{"formula": "clean W(110)", "case": "reaction HfI4 → HfI3* + I* at a full inhibitor layer of butylphosphonic acid (bound by BuPO3H2 → PC4H10O3* + ½ H2; 5.4 per nm²), less one molecule per cell,, 1.48 nm² cell", "xc": "rev-vdW-DF2//r²SCAN+rVV10", "remark": "not checked against measurements; the inhibitors move aside, over an unknown barrier; the reference layer relaxed to a lower form; the top may be a constrained point on the way into the layer", "transition-state energy relative to the separated reactants [eV]": 1.15, "TS energy on the inhibited surface relative to that on the uninhibited surface, each at its best site [eV]": 5.86}
{"formula": "methylated amorphous SiO2 with 2.8 Si-CH3/nm² and 1.4 OH/nm² (model of SiOCH)", "case": "reaction O-H* + Ta(NtBu)(NMe2)3 → O-Ta(NtBu)(NMe2)2* + HNMe2 (Ta(NtBu)(NMe2)3 = (tert-butylimido)tris(dimethylamido)tantalum) at a full inhibitor layer of (dimethylamino)trimethylsilane (bound by SiMe3(NMe2) + H* → SiC3H9* + C2H7N; 0.7 per nm²), 1.45 nm² cell", "xc": "optB88-vdW//r²SCAN+rVV10", "remark": "not checked against measurements; one patch of a glass that a learned potential made; the slab may have a lower form", "transition-state energy relative to the separated reactants [eV]": -0.68, "reaction barrier from the adsorbed state [eV]": 0.61, "adsorbed-product state energy with respect to the isolated reactants [eV]": -1.70, "reaction energy to the fully separated products, referenced to the separated reactants [eV]": -1.00}
{"formula": "β-Si3N4(0001) with 6.0 OH and 6.0 NH per nm², carrying the product of O-H* + Ru(EtCp)2 → O-Ru(EtCp)* + EtCpH", "case": "reaction Ru(EtCp)* + H2 → RuH(EtCp)* + H* (with that H on an atom that held the fragment), 1.50 nm² cell", "xc": "optB88-vdW//r²SCAN+rVV10", "remark": "not checked against measurements; the slab has a lower form", "transition-state energy relative to the separated reactants [eV]": 0.64, "adsorbed-product state energy with respect to the isolated reactants [eV]": 0.02}
{"formula": "Si36N22C28H54 model of a-SiCN:H at 39 at% H", "case": "reaction Si-H + H2S → Si-SH + H2 of one molecule with one Si-H bond, at one 1.49 Å bond picked as typical, with the attacked Si bonded to H at 1.49, N at 1.74, N at 1.75 and C at 1.88 Å, and the leaving H to 1 Si", "xc": "rev-vdW-DF2 on r²SCAN+rVV10 geometries", "remark": "barely checked against measurements; the glass is a bond-switching model; probably about 0.2 eV too low, to judge by coupled cluster on molecules", "saddle-point energy (isolated molecule + pristine glass taken as zero) [eV]": 1.78, "transition-state energy above the molecule's lowest state beside the bond [eV]": 1.99}
{"formula": "amorphous Al2O3 with 7.2 OH per nm²", "case": "reaction SiH2Cl2 → SiH2Cl* + Cl*, 1.11 nm² cell", "xc": "ωB97M-V//r²SCAN+rVV10", "remark": "r2SCAN+rVV10 missed its lab check on barriers; one patch of a glass that a learned potential made; other bonds change too; the slab has a lower form", "transition-state energy relative to the separated reactants [eV]": -0.67}
{"formula": "clean Mo(110)", "case": "reaction Hf(NMe2)4 → C8H23HfN4* + H* (by C-H scission; Hf(NMe2)4 = tetrakis(dimethylamido)hafnium) at a full inhibitor layer of acetic acid (bound by AcOH → C2H3O* + O* + ½ H2; 3.9 per nm²), 1.54 nm² cell", "xc": "rev-vdW-DF2//r²SCAN+rVV10", "remark": "not checked against measurements", "transition-state energy relative to the separated reactants [eV]": 0.29, "reaction barrier from the adsorbed state [eV]": 1.06, "TS energy on the inhibited surface relative to that on the uninhibited surface, each at its best site [eV]": 3.11}
{"formula": "clean Ru(0001)", "case": "reaction [C6H15O3Si]* + HfI4 → I* + [C6H15O3Si]HfI3* at a full inhibitor layer of trimethoxy(propyl)silane (bound by Si(nPr)(OMe)3 → SiC6H15O3* + ½ H2; 1.9 per nm²), 1.57 nm² cell", "xc": "rev-vdW-DF2//r²SCAN+rVV10", "remark": "not checked against measurements; the top may be a constrained point on the way into the layer", "transition-state energy relative to the separated reactants [eV]": -0.42}
{"formula": "amorphous phosphosilicate with a 1:8 phosphorus-to-silicon atom ratio (represented by Si32P4O74)", "case": "reaction P-O + NH3 → P-NH2 + H-O of one molecule with one P-O bond, at one 1.56 Å bond picked as typical, with the attacked P bonded to 4 O, and the leaving O to 1 P and 1 Si at an angle of 143° to the bond", "xc": "PBE0-D3(BJ) on r²SCAN+rVV10 geometries", "remark": "barely checked against measurements; the glass is a bond-switching model; probably about 0.2 eV too low, to judge by coupled cluster on molecules; the highest of 2 saddles; the H passes by way of another atom; a higher saddle may lie on the way", "saddle-point energy (isolated molecule + pristine glass taken as zero) [eV]": 1.54}
{"formula": "amorphous Ta2O5 with 4.7 OH/nm²", "case": "reaction O-H* + Mo(C6H6)2 → O-Mo(C6H6)(C6H6·H)*, 1.27 nm² cell", "xc": "r²SCAN+rVV10", "remark": "this method missed its lab check on barriers; a lower path may exist; a structure isn't fully relaxed; one patch of a glass that a learned potential made; the slab has a lower form", "transition-state energy relative to the separated reactants [eV]": -0.07}
{"formula": "organosilica glass (SiCOH) with Si:CH3 = 3:1 (model composition Si30C10O55H30)", "case": "reaction Si-CH3 + HCl → Si-Cl + CH4 of one molecule with one Si-CH3 bond, at one 1.84 Å bond picked for a low transition state, with the attacked Si bonded to 3 O and 1 C, and the leaving C to 3 H and 1 Si at angles of 111°, 111° and 111° to the bond", "xc": "r²SCAN on r²SCAN+rVV10 geometries", "remark": "barely checked against measurements; the glass is a bond-switching model; probably about 0.2 eV too low, to judge by coupled cluster on molecules", "saddle-point energy (isolated molecule + pristine glass taken as zero) [eV]": 1.70, "transition-state energy above the molecule's lowest state beside the bond [eV]": 1.94}
{"formula": "clean Pt(111)", "case": "reaction Hf(NMe2)4 → Hf(NMe2)3* + NMe2* (Hf(NMe2)4 = tetrakis(dimethylamido)hafnium) at a full inhibitor layer of trimethoxy(propyl)silane (bound by Si(nPr)(OMe)3 → SiC6H15O3* + ½ H2; 1.8 per nm²), 1.67 nm² cell", "xc": "rev-vdW-DF2//r²SCAN+rVV10", "remark": "not checked against measurements; an unconfirmed saddle", "transition-state energy relative to the separated reactants [eV]": 0.38, "reaction barrier from the adsorbed state [eV]": 0.98, "TS energy on the inhibited surface relative to that on the uninhibited surface, each at its best site [eV]": 2.94}
{"formula": "amorphous MoO3 with 4.1 OH per nm² (a model of molybdenum's native oxide)", "case": "reaction O-H* + Ru(tmm)(CO)3 → O-Ru(CO)3(tmm·H)* (Ru(tmm)(CO)3 = tricarbonyl(trimethylenemethane)ruthenium) at a full inhibitor layer of acetic acid (bound by AcOH + OH* → C2H3O2* + H2O; 4.1 per nm²), less one molecule per cell,, 1.46 nm² cell", "xc": "optB88-vdW//r²SCAN+rVV10", "remark": "not checked against measurements; a structure isn't fully relaxed; from a constrained structure, not a true saddle; one patch of a glass that a learned potential made; the reference layer relaxed to a lower form", "transition-state energy relative to the separated reactants [eV]": 0.34, "reaction barrier from the adsorbed state [eV]": 1.05, "TS energy on the inhibited surface relative to that on the uninhibited surface, each at its best site [eV]": 0.34}
{"formula": "amorphous MgSiO3 network", "case": "reaction Si-O + HF → Si-F + H-O of one molecule with one Si-O bond, at one 1.59 Å bond picked for a low transition state, with the attacked Si bonded to 4 O, and the leaving O to 1 Si and 2 Mg at angles of 90° and 135° to the bond", "xc": "PBE0-D3(BJ) on r²SCAN+rVV10 geometries", "remark": "barely checked against measurements; a learned potential made the glass; other bonds change too; probably about 0.2 eV too low, to judge by coupled cluster on molecules; the search is unsure in glasses with a metal; the highest of 2 saddles; the attacked bond doesn't fully break; counted from a lower form of the glass", "saddle-point energy (isolated molecule + pristine glass taken as zero) [eV]": -0.18}
{"formula": "clean C54-TiSi2(001)", "case": "reaction MoO2Cl2 → MoO2Cl* + Cl* at a full inhibitor layer of butanethiol (bound by BuSH → C4H9S* + H*; 5.1 per nm²), less one molecule per cell,, 1.57 nm² cell", "xc": "r²SCAN+rVV10", "remark": "not checked against measurements; from a constrained structure, not a true saddle; the slab has a lower form", "transition-state energy relative to the separated reactants [eV]": -2.44}
{"formula": "amorphous Y2Si2O7 network", "case": "reaction Y-O + H2O → Y-OH + H-O of one molecule with one Y-O bond, at one 2.37 Å bond picked as typical, with the attacked Y bonded to 7 O, and the leaving O to 1 Si and 2 Y at angles of 87° and 129° to the bond", "xc": "rev-vdW-DF2 on r²SCAN+rVV10 geometries", "remark": "barely checked against measurements; a learned potential made the glass; other bonds change too; probably about 0.2 eV too low, to judge by coupled cluster on molecules; the search is unsure in glasses with a metal; the attacked bond doesn't fully break", "saddle-point energy (isolated molecule + pristine glass taken as zero) [eV]": 1.03}
{"formula": "amorphous TiO2 with 4.1 OH/nm²", "case": "reaction O-[C5H13O2Si]* + MoCl5 → O-MoCl4* + [C5H13O2Si]Cl at a full inhibitor layer of trimethoxy(propyl)silane (bound by Si(nPr)(OMe)3 + H* → SiC5H13O2* + CH4O; 2.0 per nm²), 1.46 nm² cell", "xc": "HSE06-D3(BJ)//r²SCAN+rVV10", "remark": "not checked against measurements; an unconfirmed saddle; one patch of a glass that a learned potential made", "transition-state energy relative to the separated reactants [eV]": 0.75, "reaction barrier from the adsorbed state [eV]": 1.62}
{"formula": "bare TiN(100)", "case": "reaction Ru(tmm)(CO)3 → Ru(tmm)(CO)2* + CO* (Ru(tmm)(CO)3 = tricarbonyl(trimethylenemethane)ruthenium) at a full inhibitor layer of hexafluoroacetylacetone (enol) (bound by Hhfac → C5HO2F6* + ½ H2; 2.8 per nm²), less one molecule per cell,, 1.78 nm² cell", "xc": "optB88-vdW//r²SCAN+rVV10", "remark": "not checked against measurements; its electronic state is in doubt; the inhibitors move aside, over an unknown barrier", "transition-state energy relative to the separated reactants [eV]": 0.67, "reaction barrier from the adsorbed state [eV]": 1.47, "TS energy on the inhibited surface relative to that on the uninhibited surface, each at its best site [eV]": 1.24, "adsorbed-product state energy with respect to the isolated reactants [eV]": 0.35}
{"formula": "amorphous Si2N2O with 1.7 NH2, 3.4 OH and 3.4 NH per nm²", "case": "reaction N-H* + MoCl5 → N-MoCl4* + HCl at a full inhibitor layer of (dimethylamino)trimethylsilane (bound by SiMe3(NMe2) + H* → SiC3H9* + C2H7N; 2.5 per nm²), less one molecule per cell,, 1.18 nm² cell", "xc": "r²SCAN+rVV10", "remark": "not checked against measurements; its edge-sharing tetrahedra may be unusually reactive; one patch of a glass that a learned potential made; the slab has a lower form", "transition-state energy relative to the separated reactants [eV]": 0.26, "reaction barrier from the adsorbed state [eV]": 0.99, "TS energy on the inhibited surface relative to that on the uninhibited surface, each at its best site [eV]": 0.81, "adsorbed-product state energy with respect to the isolated reactants [eV]": -0.21, "reaction energy to the fully separated products, referenced to the separated reactants [eV]": 0.06}
{"formula": "silicon oxycarbide (amorphous, 9 at% C, 0 at% H, model formula Si42C10O64)", "case": "reaction Si-C + HF → Si-F + H-C of one molecule with one Si-C bond, at one 1.89 Å bond picked as typical, with the attacked Si bonded to 3 O and 1 C, and the leaving C to 4 Si at angles of 107°, 114° and 117° to the bond", "xc": "r²SCAN+rVV10", "remark": "barely checked against measurements; the glass is a bond-switching model; probably about 0.2 eV too low, to judge by coupled cluster on molecules", "saddle-point energy (isolated molecule + pristine glass taken as zero) [eV]": 1.87, "transition-state energy above the molecule's lowest state beside the bond [eV]": 2.32}